r2SCAN molecular dynamics run on initially adsorbate-free p(2×2) asymmetric-dimer Si(100) slab with Cl added at an areal density of 13.5 nm⁻², one impact of a neutral 25 eV Ar atom, incidence: normal, impact parameters: 1.76 Å (Cl, 2.7 Å deep) and 1.50 Å (Si, 7.7 Å deep), slab temperature: 0 K, depth origin: topmost host atom, positive downward (remark: one trajectory, not a mean) finished: instantaneous penetration depth of the projectile at 38.3 fs = 1.14 Å, instantaneous penetration depth of the projectile at 44.9 fs = 1.78 Å, instantaneous penetration depth of the projectile at 108.5 fs = 6.61 Å, instantaneous penetration depth of the projectile at 257.7 fs = 4.06 Å, instantaneous penetration depth of the projectile at 452.7 fs = 0.68 Å, instantaneous penetration depth of the projectile at 725.7 fs = -2.70 Å
r2SCAN molecular dynamics run on (2×1) O overlayer of 0.5 ML coverage on Mo(110), O in threefold hollows, one impact of a neutral 15 eV Ar atom, normal impact, aimed 0.1 Å from the top Mo atom, perpendicular distances of the path 1.77 Å to O 1.1 Å above the top and 1.78 Å to O 1.1 Å above the top, slab temperature 0 K, depth zero at the host's highest atom, positive into the slab, negative above (remark: one trajectory, not a mean) finished: instantaneous penetration depth of the projectile at 64.5 fs = -2.38 Å, instantaneous penetration depth of the projectile at 77.2 fs = -2.85 Å, instantaneous penetration depth of the projectile at 89.8 fs = -3.34 Å, instantaneous penetration depth of the projectile at 115 fs = -4.31 Å, instantaneous penetration depth of the projectile at 127.5 fs = -4.80 Å
r2SCAN molecular dynamics run on rearranged amorphous Si₃N₄ with NH₂ and NH groups, one impact of a neutral 25 eV He atom, incidence: normal, impact parameters: 1.12 Å (N, 4.2 Å deep) and 0.41 Å (Si, 5.2 Å deep), slab temperature: 0 K, depth origin: topmost host atom, positive downward (remark: the pseudopotentials make the closest collision's repulsion too low; one trajectory, not a mean; a learned potential made the glass) finished: instantaneous penetration depth of the projectile at 0.4 fs = -0.85 Å, instantaneous penetration depth of the projectile at 2.2 fs = -0.20 Å, instantaneous penetration depth of the projectile at 4.1 fs = 0.45 Å, instantaneous penetration depth of the projectile at 6 fs = 1.10 Å, instantaneous penetration depth of the projectile at 7.9 fs = 1.75 Å, instantaneous penetration depth of the projectile at 9.8 fs = 2.40 Å
r2SCAN molecular dynamics run on bare Ru(0001) surface, one impact of a neutral 25 eV H atom, θ = 0° from the surface normal, impact parameter b = 0.77 Å (Ru, top layer) and 1.30 Å (Ru, depth 2.0 Å), T_slab = 0 K, depth = 0 at the topmost host atom, negative above (remark: one trajectory, not a mean; leaves out the loss to the electrons, which may be larger) finished: instantaneous penetration depth of the projectile at 5.7 fs = 0.55 Å, instantaneous penetration depth of the projectile at 6.6 fs = 0.95 Å, instantaneous penetration depth of the projectile at 7.7 fs = 1.25 Å, instantaneous penetration depth of the projectile at 7.8 fs = 1.22 Å, instantaneous penetration depth of the projectile at 9.8 fs = 0.12 Å, instantaneous penetration depth of the projectile at 11.7 fs = -1.06 Å
r2SCAN molecular dynamics run on reconstructed variant of F-bearing amorphous SiO₂, one impact of a neutral 5 eV O atom, incidence: normal, impact parameters: 0.56 Å (F, 1.4 Å deep) and 0.92 Å (Si, 2.3 Å deep), slab temperature: 0 K, depth origin: topmost host atom, positive downward (remark: one trajectory, not a mean; a learned potential made the glass) finished: instantaneous penetration depth of the projectile at 72.8 fs = 1.50 Å, instantaneous penetration depth of the projectile at 88.6 fs = 1.42 Å, instantaneous penetration depth of the projectile at 114.9 fs = 1.22 Å, instantaneous penetration depth of the projectile at 139.1 fs = 1.05 Å, instantaneous penetration depth of the projectile at 220.1 fs = 1.10 Å, instantaneous penetration depth of the projectile at 261.8 fs = 0.84 Å
r2SCAN molecular dynamics run on Cl-terminated Si₀.₅Ge₀.₅(100)-(2×1) (one Cl per dimer atom), one impact of a neutral 50 eV Ar atom, incidence at 55° to the normal, projectile path 1.64 Å from Cl raised 2.0 Å above the top and 1.44 Å from Cl raised 1.9 Å above the top, 0 K slab, depths from the highest atom of the host, negative above it (remark: one trajectory, not a mean) finished: instantaneous penetration depth of the projectile at 106.4 fs = -4.90 Å
r2SCAN molecular dynamics run on pristine amorphous Al₂O₃ surface, one impact of a neutral 15 eV Ar atom, θ_i = 0°, aim point 0.1 Å off the centre of the largest gap between the top atoms, impact parameters 0.60 Å to O (1.6 Å below the top) and 1.78 Å to Al (1.7 Å below the top), T = 0 K, depth zero at the host's topmost atom and positive inward (remark: one trajectory, not a mean; a learned potential made the glass) finished: instantaneous penetration depth of the projectile at 1.3 fs = -1.74 Å, instantaneous penetration depth of the projectile at 8.9 fs = -1.09 Å, instantaneous penetration depth of the projectile at 16.7 fs = -0.44 Å, instantaneous penetration depth of the projectile at 25.7 fs = 0.19 Å, instantaneous penetration depth of the projectile at 42.9 fs = 0.79 Å, instantaneous penetration depth of the projectile at 77.6 fs = 1.00 Å
r2SCAN molecular dynamics run on self-standing graphene sheet, one impact of a neutral 25 eV Ar atom, projectile launched perpendicular to the surface, aimed to miss one top-layer carbon atom by 0.76 Å and another by 0.86 Å, 0 K target, depths taken from the highest host atom, negative above it (remark: one trajectory, not a mean) finished: instantaneous penetration depth of the projectile at 1.2 fs = -3.32 Å, instantaneous penetration depth of the projectile at 7.1 fs = -2.67 Å, instantaneous penetration depth of the projectile at 13.1 fs = -2.02 Å, instantaneous penetration depth of the projectile at 20 fs = -1.39 Å, instantaneous penetration depth of the projectile at 23.6 fs = -1.15 Å, instantaneous penetration depth of the projectile at 46.2 fs = -0.90 Å